Computed values

We ran r2SCAN with spin–orbit coupling on Hg2TeO3 (Pma2, orthorhombic) and found that its valence spin splitting is 0.00 meV, its conduction spin splitting is 28 meV and its conduction spin splitting coefficient α is 0.30 eV Å.
We ran r2SCAN+rVV10 on Ba8As5Se (I-4, tetragonal) and found that its elastic constant (C11) is 69.5 GPa, its elastic constant (C12) is 17.9 GPa, its elastic constant (C13) is 17.5 GPa, its elastic constant (C33) is 68.4 GPa, its elastic constant (C44) is 14.5 GPa and its elastic constant (C66) is 15.7 GPa.
When Ga2Rh4ScY (P4/mmm, tetragonal) is calculated with DFT (r2SCAN), the wavelength (dip in reflectance) is 530 nm and the reflectance (dip in reflectance) is 36 %.
When Cu11As3 (Amm2, orthorhombic) is calculated with DFT (r2SCAN), the absorption of a small sphere in water (400 to 700 nm) is 15 μm²/μm³ and the absorption of a small sphere in water (700 to 1350 nm) is 4.1 μm²/μm³.
We ran DFT (r2SCAN) on PtRh4Ni4 (I4/mmm, tetragonal) and found that its unscreened plasma energy of free electrons is 5.22 eV, its least unscreened plasma energy over polarisations is 5.13 eV, its plasmonic quality −ε1/ε2 at 633 nm is 0.58, its sunlight absorbed by an opaque piece is 25 %, its daylight through a 10 nm film is 13 % and its width of hyperbolic range is 0.00 eV.
When La2PdPtSn4 (Pm) is calculated with DFT (r2SCAN), the reflectance (450 nm) is 48 %, the reflectance (550 nm) is 50 %, the reflectance (633 nm) is 51 % and the reflectance (650 nm) is 51 %.
When VSiF6 (R-3, rhombohedral) is calculated with r2SCAN+U, the mean spins with what they induce (V) is 3 μB.
We ran DFT (r2SCAN) on Ag3ClF4 (Cc) and found that its field gradient Vzz (Cl) is -8.44 ×10²¹ V/m², its field gradient's asymmetry (Cl) is 0.55, its quadrupole coupling size (Cl) is 16.7 MHz and its highest NQR line (Cl) is 8.75 MHz.
We ran hybrid DFT (HSE06) on Fe2CoSr3O9 (C2/m, monoclinic) and found that its theoretical gap of one spin is 1.71 eV.
We ran DFT (r2SCAN) on ScTa5C4 (C2/m) and found that its colour CIELAB (L*) is 76, its colour CIELAB (a*) is -1, its colour CIELAB (b*) is 5 and its colour CIELAB (C*) is 5.
We ran DFT (r2SCAN) on Zn3Ni4Ta (P4/mmm, tetragonal) and found that its volume is 12.2 Å³ per atom.
We ran DFT (r2SCAN) on AlPd2MgLa (P4/nmm, tetragonal) and found that its elastic constant (C11) is 111 GPa, its elastic constant (C12) is 58.2 GPa, its elastic constant (C13) is 74.0 GPa, its elastic constant (C33) is 105 GPa, its elastic constant (C44) is 20.3 GPa and its elastic constant (C66) is 18.4 GPa.